First-principles data

* BaCrF6 [Fm-3m], on the lattice of SrCrF6: SCAN magnetization M 0.25 μ_B/atom
* trigonal PdRu6Sn4 [P3m1], pressure: 6 GPa: LDA magnetization M 0.00 μ_B/atom
* rhombohedral GaMn2S8Ti3 [R-3m], keeping the Mn2Cr3GaS8 lattice: r²SCAN magnetization M 0.90 μ_B/atom
* tetragonal Co4Fe3 [I4/mmm]: r²SCAN magnetization M 2.25 μ_B/atom
* tetragonal I4MnRb2 [I4/mmm]: PBEsol (remark: not the ground state) magnetization M 0.71 μ_B/atom
* rhombohedral F6FeHf [R-3]: PBEsol magnetization M 0.50 μ_B/atom
* CoCu3 [Cmcm], spins parallel: r²SCAN (remark: doubtful) magnetization M 0.48 μ_B/atom
* Sc6MnGeN [F-43m]: PBEsol magnetization M 0.34 μ_B/atom